Simulation summary

hexagonal trinickel nitride (P6322), at the r2SCAN equilibrium geometry; HSE06 hybrid DFT; ρλ along the a axis at constant λ 19.2 ×10⁻¹⁶ Ω m²; ρ₀λ product along c (constant mean free path approximation) 9.65 ×10⁻¹⁶ Ω m²; ρλ product (constant mean free path, from the direction-averaged conductivity) 14.5 ×10⁻¹⁶ Ω m²
orthorhombic NiZr3O (Cmcm), DFT-r2SCAN optimised structure, a0 < c0 < b0; DFT (PBEsol); ρλ along the a axis at constant λ 12.2 ×10⁻¹⁶ Ω m²; product of bulk resistivity and electron mean free path for current along b, with constant mean free path 20.0 ×10⁻¹⁶ Ω m²; ρ₀λ product along c (constant mean free path approximation) 17.3 ×10⁻¹⁶ Ω m²; ρλ product (constant mean free path, from the direction-averaged conductivity) 15.8 ×10⁻¹⁶ Ω m²
L12 Ga3Sc (Pm-3m), at the r2SCAN equilibrium geometry; DFT (PBEsol); ρ₀λ figure of merit in the constant-mean-free-path approximation 9.05 ×10⁻¹⁶ Ω m²
C49 hafnium disilicide, structure optimized with r2SCAN, axes chosen so that b > a > c; r2SCAN+SOC; ρλ along the a axis at constant λ 20.4 ×10⁻¹⁶ Ω m²; product of bulk resistivity and electron mean free path for current along b, with constant mean free path 41.4 ×10⁻¹⁶ Ω m²; ρ₀λ product along c (constant mean free path approximation) 16.6 ×10⁻¹⁶ Ω m²; ρλ product (constant mean free path, from the direction-averaged conductivity) 22.5 ×10⁻¹⁶ Ω m²
orthorhombic BiAg2O3 (Pnna), r2SCAN-optimized geometry with lattice parameters a < b < c; r2SCAN meta-GGA (remark: its Fermi surface is small, so slight doping could change this greatly); ρλ along the a axis at constant λ 322 ×10⁻¹⁶ Ω m²; product of bulk resistivity and electron mean free path for current along b, with constant mean free path 95.0 ×10⁻¹⁶ Ω m²; ρ₀λ product along c (constant mean free path approximation) 356 ×10⁻¹⁶ Ω m²; ρλ product (constant mean free path, from the direction-averaged conductivity) 183 ×10⁻¹⁶ Ω m²
Chevrel phase Mo6InSe8, at the r2SCAN equilibrium geometry; DFT (PBEsol); ρλ along the a axis at constant λ 42.9 ×10⁻¹⁶ Ω m²; ρ₀λ product along c (constant mean free path approximation) 41.4 ×10⁻¹⁶ Ω m²; ρλ product (constant mean free path, from the direction-averaged conductivity) 42.4 ×10⁻¹⁶ Ω m²
orthorhombic Sn3Pd (Cmce), r²SCAN geometry, b < c < a setting; r2SCAN+SOC; ρλ along the a axis at constant λ 18.3 ×10⁻¹⁶ Ω m²; product of bulk resistivity and electron mean free path for current along b, with constant mean free path 18.6 ×10⁻¹⁶ Ω m²; ρ₀λ product along c (constant mean free path approximation) 21.3 ×10⁻¹⁶ Ω m²; ρλ product (constant mean free path, from the direction-averaged conductivity) 19.3 ×10⁻¹⁶ Ω m²
α-ThSi2-type lanthanum digermanide (I41/amd), at the r2SCAN equilibrium geometry; r2SCAN+SOC; ρλ along the a axis at constant λ 21.2 ×10⁻¹⁶ Ω m²; ρ₀λ product along c (constant mean free path approximation) 16.5 ×10⁻¹⁶ Ω m²; ρλ product (constant mean free path, from the direction-averaged conductivity) 19.4 ×10⁻¹⁶ Ω m²
L12 Ir3Sc; LAK (remark: not checked against measurements); ρ₀λ figure of merit in the constant-mean-free-path approximation 6.33 ×10⁻¹⁶ Ω m²
tetragonal PdSrGe3 (I4mm), at the r2SCAN equilibrium geometry; DFT (PBEsol); ρλ along the a axis at constant λ 13.6 ×10⁻¹⁶ Ω m²; ρ₀λ product along c (constant mean free path approximation) 20.5 ×10⁻¹⁶ Ω m²; ρλ product (constant mean free path, from the direction-averaged conductivity) 15.3 ×10⁻¹⁶ Ω m²
B2 CuPd; r2SCAN meta-GGA (remark: not checked against measurements); ρ₀λ figure of merit in the constant-mean-free-path approximation 9.81 ×10⁻¹⁶ Ω m²
L21 InTiNi2, at the r2SCAN equilibrium geometry; LAK (remark: the lattice has imaginary phonons at 295 K in one or more functionals); ρ₀λ figure of merit in the constant-mean-free-path approximation 10.5 ×10⁻¹⁶ Ω m²
orthorhombic RhZrP (Pnma), r²SCAN meta-GGA geometry, axes labelled c, a, b from longest to shortest; DFT (PBEsol); ρλ along the a axis at constant λ 139 ×10⁻¹⁶ Ω m²; product of bulk resistivity and electron mean free path for current along b, with constant mean free path 131 ×10⁻¹⁶ Ω m²; ρ₀λ product along c (constant mean free path approximation) 122 ×10⁻¹⁶ Ω m²; ρλ product (constant mean free path, from the direction-averaged conductivity) 130 ×10⁻¹⁶ Ω m²
hexagonal NbPbS2 (P63/mmc), at the r2SCAN equilibrium geometry; LAK; ρλ along the a axis at constant λ 18.6 ×10⁻¹⁶ Ω m²; ρ₀λ product along c (constant mean free path approximation) 52.8 ×10⁻¹⁶ Ω m²; ρλ product (constant mean free path, from the direction-averaged conductivity) 23.7 ×10⁻¹⁶ Ω m²
NiPdGe (P4/nmm), r2SCAN structure; r2SCAN+SOC; ρλ along the a axis at constant λ 25.9 ×10⁻¹⁶ Ω m²; ρ₀λ product along c (constant mean free path approximation) 30.2 ×10⁻¹⁶ Ω m²; ρλ product (constant mean free path, from the direction-averaged conductivity) 27.2 ×10⁻¹⁶ Ω m²
Rh3Te4 (C2/m), r2SCAN structure, axes b < c < a; r2SCAN meta-GGA; ρλ product (constant mean free path, from the direction-averaged conductivity) 21.0 ×10⁻¹⁶ Ω m²
orthorhombic SnNi3 (Pmmn), cell chosen so that a < b; r2SCAN+SOC (remark: not checked against measurements); ρλ along the a axis at constant λ 8.90 ×10⁻¹⁶ Ω m²; product of bulk resistivity and electron mean free path for current along b, with constant mean free path 13.1 ×10⁻¹⁶ Ω m²; ρ₀λ product along c (constant mean free path approximation) 9.65 ×10⁻¹⁶ Ω m²; direction-averaged ρ₀λ product (constant mean free path approximation) 10.3 ×10⁻¹⁶ Ω m²
Rh4Pb5 (Fmmm), r2SCAN structure, axes a < b < c; r2SCAN+SOC; ρλ along the a axis at constant λ 40.7 ×10⁻¹⁶ Ω m²; product of bulk resistivity and electron mean free path for current along b, with constant mean free path 38.3 ×10⁻¹⁶ Ω m²; ρ₀λ product along c (constant mean free path approximation) 21.5 ×10⁻¹⁶ Ω m²; ρλ product (constant mean free path, from the direction-averaged conductivity) 30.9 ×10⁻¹⁶ Ω m²
orthorhombic VNbP (Pnma), r²SCAN meta-GGA geometry, axes labelled c, a, b from longest to shortest; HSE06 hybrid DFT; ρλ along the a axis at constant λ 10.0 ×10⁻¹⁶ Ω m²; product of bulk resistivity and electron mean free path for current along b, with constant mean free path 12.3 ×10⁻¹⁶ Ω m²; ρ₀λ product along c (constant mean free path approximation) 13.8 ×10⁻¹⁶ Ω m²; ρλ product (constant mean free path, from the direction-averaged conductivity) 11.8 ×10⁻¹⁶ Ω m²
B2 PtSc, at the r2SCAN equilibrium geometry; r2SCAN+SOC (remark: the lattice has imaginary phonons at 295 K in one or more functionals); ρ₀λ figure of merit in the constant-mean-free-path approximation 8.28 ×10⁻¹⁶ Ω m²
AlTa2C MAX phase; RPBE (remark: not checked against measurements); ρλ along the a axis at constant λ 10.2 ×10⁻¹⁶ Ω m²; ρ₀λ product along c (constant mean free path approximation) 43.0 ×10⁻¹⁶ Ω m²; direction-averaged ρ₀λ product (constant mean free path approximation) 13.7 ×10⁻¹⁶ Ω m²
orthorhombic Ni2TaTe2 (Pnma), r²SCAN meta-GGA geometry, axes labelled c, a, b from longest to shortest; r2SCAN meta-GGA (remark: without dispersion, so weakly bound layers or chains may lie too far apart); ρλ along the a axis at constant λ 16.2 ×10⁻¹⁶ Ω m²; product of bulk resistivity and electron mean free path for current along b, with constant mean free path 15.5 ×10⁻¹⁶ Ω m²; ρ₀λ product along c (constant mean free path approximation) 426 ×10⁻¹⁶ Ω m²; ρλ product (constant mean free path, from the direction-averaged conductivity) 23.3 ×10⁻¹⁶ Ω m²
tetragonal Ni2BaP2 (I4/mmm), at the r2SCAN equilibrium geometry; r2SCAN meta-GGA; ρλ along the a axis at constant λ 8.15 ×10⁻¹⁶ Ω m²; ρ₀λ product along c (constant mean free path approximation) 25.0 ×10⁻¹⁶ Ω m²; ρλ product (constant mean free path, from the direction-averaged conductivity) 10.5 ×10⁻¹⁶ Ω m²
Mg3Au (P63cm), r2SCAN structure; LAK; ρλ along the a axis at constant λ 15.1 ×10⁻¹⁶ Ω m²; ρ₀λ product along c (constant mean free path approximation) 19.7 ×10⁻¹⁶ Ω m²; ρλ product (constant mean free path, from the direction-averaged conductivity) 16.4 ×10⁻¹⁶ Ω m²
cubic Ti4P3 (I-43d), at the r2SCAN equilibrium geometry; DFT (PBEsol); ρ₀λ figure of merit in the constant-mean-free-path approximation 16.3 ×10⁻¹⁶ Ω m²
orthorhombic RuHfSi (Ima2), structure optimized with r2SCAN, axes chosen so that b > a > c; DFT (PBEsol); ρλ along the a axis at constant λ 13.5 ×10⁻¹⁶ Ω m²; product of bulk resistivity and electron mean free path for current along b, with constant mean free path 71.0 ×10⁻¹⁶ Ω m²; ρ₀λ product along c (constant mean free path approximation) 61.5 ×10⁻¹⁶ Ω m²; ρλ product (constant mean free path, from the direction-averaged conductivity) 28.7 ×10⁻¹⁶ Ω m²
cubic PdAsS (P213), at the r2SCAN equilibrium geometry; HSE06 hybrid DFT; ρ₀λ figure of merit in the constant-mean-free-path approximation 23.7 ×10⁻¹⁶ Ω m²
orthorhombic Ni3Hf2Si4 (Cmce), DFT-r2SCAN optimised structure, a0 < c0 < b0; LAK; ρλ along the a axis at constant λ 14.4 ×10⁻¹⁶ Ω m²; product of bulk resistivity and electron mean free path for current along b, with constant mean free path 39.8 ×10⁻¹⁶ Ω m²; ρ₀λ product along c (constant mean free path approximation) 19.6 ×10⁻¹⁶ Ω m²; ρλ product (constant mean free path, from the direction-averaged conductivity) 20.6 ×10⁻¹⁶ Ω m²
β-strontium disilicide, at the r2SCAN equilibrium geometry; HSE06 hybrid DFT; ρλ along the a axis at constant λ 20.8 ×10⁻¹⁶ Ω m²; ρ₀λ product along c (constant mean free path approximation) 38.6 ×10⁻¹⁶ Ω m²; ρλ product (constant mean free path, from the direction-averaged conductivity) 24.6 ×10⁻¹⁶ Ω m²
NaLuPd6O8 (Pm-3), r2SCAN structure; LAK (remark: it has a gap, or nearly one, in some functional, so may be no metal); ρ₀λ figure of merit in the constant-mean-free-path approximation 109 ×10⁻¹⁶ Ω m²
Lu6Ni2Sn (Immm), r2SCAN structure, axes a < b < c; HSE06 hybrid DFT; ρλ along the a axis at constant λ 47.6 ×10⁻¹⁶ Ω m²; product of bulk resistivity and electron mean free path for current along b, with constant mean free path 72.8 ×10⁻¹⁶ Ω m²; ρ₀λ product along c (constant mean free path approximation) 74.4 ×10⁻¹⁶ Ω m²; ρλ product (constant mean free path, from the direction-averaged conductivity) 62.3 ×10⁻¹⁶ Ω m²
half-Heusler NiMgSb; DFT (PBEsol) (remark: not checked against measurements); ρ₀λ figure of merit in the constant-mean-free-path approximation 10.3 ×10⁻¹⁶ Ω m²